DFT results

| Formula | Symmetry | System | Functional | Remark | Volume [Å³ per atom] |
|---|---|---|---|---|---|
| HfTiTe4 | P2/m | - | r²SCAN+D3(BJ) | - | 28.9 |
| C₇Cl₅N | Pc, no. 7 | - | rVV10 | - | 17.8 |
| TiAg₂S₂Te | Cmc2₁, no. 36 | - | MACE-MPA-0 (machine-learned potential) | - | 26.4 |
| Cu₃Ba₂P₃ | Immm, no. 71 | - | r2SCAN meta-GGA | - | 20.1 |
| CuPdRh₆ | C2/m, no. 12 | +1.5% biaxial strain parallel to (001) | PET-OMat-S (machine-learned potential) | - | 14.2 |
| Sr2MgPb3 | Cm | - | DFT (PBEsol) | - | 31.5 |
| BiZrMg | P4/nmm, no. 129 | - | DFT (PBEsol) | - | 23.8 |
| AlIn₂Sb₂As | Cm, no. 8 | - | PET-MAD-S 1.6 (machine-learned potential) | - | 30.7 |
| CoTa₅Si₂ | P4̄m2, no. 115 | - | PET-OMat-S (machine-learned potential) | - | 15.9 |
| CrTi₅N₆ | C2/m, no. 12 | - | DFT (PBEsol) | not the ground state | 9.1 |
| K₂N₂Cl | C2/m, no. 12 | uniaxially strained by +1.5% along [100] | DFT (PBEsol) | - | 23.2 |
| InGa3PNSb2 | Pmm2 | - | r2SCAN meta-GGA | - | 22.7 |
| Hf2V2SiGe | I4mm | - | GAM | - | 15.8 |
| Au₂CaSiS₄ | I222, no. 23 | - | PET-MAD-S 1.6 (machine-learned potential) | - | 23.5 |
| Ti3Pt2NiSi3 | Cc | - | DFT (PBEsol) | - | 15.8 |
| Ta4MoSe10 | Cm | - | rVV10 | - | 22.5 |